When the ZnGeO3 ilmenite(11-20) surface (thickness t = 5.0 Å) is calculated with HSE06@PBE, the electron affinity is 4.70 eV.

When the (0001) surface of β-Si3N4 [P63/m] (5.9 Å film) is calculated with RPBE (remark: doubtful: it includes the strain energy of another functional's geometry), the surface energy σ is 2.39 J m-2. Experiment gives Si3N4 (phase not stated) a mean surface energy of 1.8 J/m² (clean powder surface).

We ran r2SCAN meta-GGA on a free-standing 2D crystal of TiSeS (remark: doubtful: it includes the strain energy of another functional's geometry) and found that its alloy formation energy referenced to the corresponding TiS2 and TiSe2 sheets is -4.164 meV atom⁻¹.

When Pb on the Ta site (Pb_Ta) in Ti2VTa2C5 [R-3m, no. 166] (25% Pb doping) is calculated with DFT (PBEsol), the near-Fermi-level density of states (DOS, window half-width ≈ 0.4 eV) is 0.311 states/eV per atom.

When ordered Al0.125In0.125Ga0.75P0.5As0.5 [P1, no. 1] is calculated with GFN1-xTB (tight binding), the shear modulus (VRH average) is 32.22 GPa, the Young's modulus E in the Hill approximation is 83.06 GPa, the maximum zone-centre phonon frequency ω_max of the modelled cell is 366.6 1/cm and the energy relative to the composition-weighted average of InGa3P2As2 and AlGa3P2As2 in their Cm forms is -16.49 meV atom⁻¹.

We ran PET-OMAD-S (machine-learned potential) on the (110) surface of chalcopyrite CuGaSe2 [I-42d] (7.9 Å film) and found that its surface energy σ is 0.38 J m-2.

We ran HSE06 hybrid DFT on rocksalt PbS and found that its theoretical largest gap near E_F is 0.710 eV and its theoretical energy gap between occupied and unoccupied states is 0.710 eV. Measurements on PbS (Fm-3m) find a band gap of 0.42 eV (300 K).

We ran DFT (PBEsol) on a substitutional As atom (AsGe) in Ge (1 out of 32) and found that its energy of substitution is 0.59 eV.

When BaCa5 [C2/m, no. 12] is calculated with PBE+D4 (remark: doubtful: it includes the strain energy of another functional's geometry), the E_form is 0.02 eV/atom.

When ordered AlSb0.5As0.5 [P-4m2, no. 115] is calculated with PET-MAD-S 1.6 (machine-learned potential), the energy relative to the composition-weighted average of AlSb and AlAs in their F-43m forms is 36.12 meV atom⁻¹.

We ran SevenNet-0+D3(BJ) (machine-learned potential) on La3GdPt4Bi4 [P-43m] and found that its E_form is -1.02 eV/atom.

When the (111) surface plane of diamond (C) (film thickness: 6.2 Å, termination: H) is calculated with HSE06@PBE, the electron affinity is 0.77 eV.

When Mg4ZnO5 [I4/m] is calculated with SevenNet-l3i5 (machine-learned potential), the elastic stiffness constant C44 is 107.9 GPa, the ν_H is 0.248, the longitudinal sound speed in the polycrystalline material is 8.103 km/s, the polycrystalline transverse sound velocity is 4.692 km/s and the Debye temperature Θ_D from the average sound velocity is 725.4 K.

We ran WC on P on the C site (PC) (next to 3 Si) in Sn4Si4C5Ge3 [Pm, no. 6] (20% P doping) and found that its near-Fermi-level density of states (DOS, window half-width ≈ 0.4 eV) is 0.235 states/eV per atom.

When calcite-type ZnCO3 is calculated with DFT-LDA (remark: doubtful: it includes the strain energy of another functional's geometry), the E_form is -1.71 eV/atom. When it is measured, the formation enthalpy is -812.78 kJ/mol (298.15 K).

When the Pd4S(100) surface [P-421c, no. 114] (thickness t = 7.7 Å) is calculated with DFT (PBEsol), the near-Fermi-level density of states (DOS, window half-width ≈ 0.2 eV) is 0.649 states/eV per atom.

We ran DFT-LDA on the Li3Ga2(0001) surface [R-3m, no. 166] (thickness t = 18.4 Å) and found that its theoretical energy band gap is 0.00 eV.

When vanadium on the Cr site in NaCrSe2 [R-3m, no. 166] (1 out of 7) is calculated with TPSS, the total spin moment per cell is 20 μ_B and the largest single-site spin moment (m_max) is 3.045 μ_B.

When a thin (101)-oriented layer of SrFe2As2 (approx. thickness 8 Å, Bi instead of the outermost As) is calculated with r2SCAN meta-GGA, the near-Fermi-level density of states (DOS, window half-width ≈ 0.2 eV) is 0.529 states/eV per atom, the spin polarisation of the electronic states near the Fermi level is -5.66 % and the largest single-site spin moment (m_max) is 2.748 μ_B.

When In2GaAl3As6 [Cm, no. 8] is calculated with optB88-vdW, the E_form is -0.42 eV/atom.

When a neutral Ti vacancy (site 3 of 3) in Ti3NbC2 [Imm2] (24-atom cell) is calculated with r2SCAN meta-GGA, the near-Fermi-level density of states (DOS, window half-width ≈ 0.4 eV) is 0.575 states/eV per atom.

We ran PET-MAD-S 1.6 (machine-learned potential) on the ZrBrCl(100) surface [P4/nmm, no. 129] (thickness t = 4.6 Å) and found that its surface energy σ is -0.17 J m-2.

We ran PW91 on Sc2GaAlS6 [R3] and found that its hole conductivity effective mass (directional harmonic mean) is 0.671 m0.

We ran DFT (PBE) on Co substituting for Ru in Ru [Fm-3m] (1 in 27) and found that its near-Fermi-level density of states (DOS, window half-width ≈ 0.4 eV) is 1.106 states/eV per atom.